Q: What does r²SCAN give for LuBiB₂O₆ in Pmn2₁, no. 31?
A: The net magnetization is 0.00 Bohr magnetons per atom.

Task: estimate the GGA-PBE result for OsMn in Pnma, no. 62.
Answer: net magnetization 0.00 Bohr magnetons per atom

Q: What does r2SCAN+U+rVV10 give for SnFe₂Br₈ in C2/m, no. 12?
A: The net magnetization is 0.00 Bohr magnetons per atom.

Task: estimate the r2SCAN+rVV10 result for RbCuBr3 in I4/mcm.
Answer: net magnetization 0.00 Bohr magnetons per atom

Task: estimate the HSE06 result for CdNa₂SiS₄ in Pmn2₁, no. 31.
Answer: net magnetization 0.00 Bohr magnetons per atom

Q: What does r²SCAN give for AlCo₂MgSe₄ in I-4, no. 82?
A: The net magnetization is 0.00 Bohr magnetons per atom.

Q: What does r2SCAN+rVV10 give for Tc₂NaTe₂I in Imm2, no. 44?
A: The net magnetization is 0.00 Bohr magnetons per atom.

Task: estimate the r²SCAN result for GaGe₂ in P4₂/ncm, no. 138.
Answer: net magnetization 0.00 Bohr magnetons per atom